Simulation summary

[r2SCAN] tetragonal ScPd₉Ag₂ (P4/mmm, #123): formation energy = -0.3 eV per atom
[r2SCAN+U] monoclinic Sr₂PaNpO₆ (P2₁/c, #14): formation energy = -3.6 eV per atom
[r2SCAN] monoclinic HfTi₂NbN₄ (P2/m, #10): formation energy = -1.7 eV per atom
[r2SCAN] tetragonal LaMgIrGe₂ (I-4m2, #119): formation energy = -0.7 eV per atom